DFT results

Formula, Case, Theory, Remark, Result
elementary step Ta(CH₃)₃Cl₂* + AlH₂* → Ta(CH₃)₃Cl* + AlH₂Cl* on Al-terminated Al₃Ta(110), -, RPBE//rev-vdW-DF2, "this method puts whole depositions too far uphill; an adsorbed state has a lower form, perhaps behind a barrier", reaction energy (each species adsorbed separately) -1.60 eV
"Pca2₁ ZrO₂ with 6.25% Y on cation sites, compensated by vacancies on 1.56% of O sites", "stress-free, one quasi-random Zr30Y2O63 cell, uniform polarization reversal with oxygen crossing the cation planes, through Pbcm", PBEsol, not checked against measurements, "switching barrier 136.3 meV per formula unit; energy of the reversed state relative to the start, with the dopants left in place 2.4 meV per formula unit; spontaneous polarization (half the charge switched along c) 66.5 μC/cm²"
cleavage of adsorbed SiH₃Cl into adsorbed SiH₂Cl and one H adatom on the Si-terminated (021) face of TiSi₂ in the C49 structure (lattice constants ordered a < c < b), -, harmonic transition-state theory on optB88-vdW//rev-vdW-DF2, the same calculation in rev-vdW-DF2 missed its lab check on barriers; the saddle has no imaginary mode on a rigid slab, "log10 of the forward rate constant in s⁻¹ (200 °C) 10.8; log10 of the forward rate constant in s⁻¹ (300 °C) 11.1; log10 of the forward rate constant in s⁻¹ (400 °C) 11.3; log10 of the backward rate constant in s⁻¹ (300 °C, per site at unit coverages) 3.2; log10 of the reaction probability per collision from the gas (300 °C) -1.7"
"I atom transfer from adsorbed SiI₃OCH₃ to the Si-terminated TaSi₂(101̄2) surface, leaving SiI₂OCH₃*", -, optB88-vdW//rev-vdW-DF2, the same calculation in rev-vdW-DF2 missed its lab check, activation barrier from the adsorbed reactant 0.21 eV; energy of the transition state relative to the gas-phase reactant -0.57 eV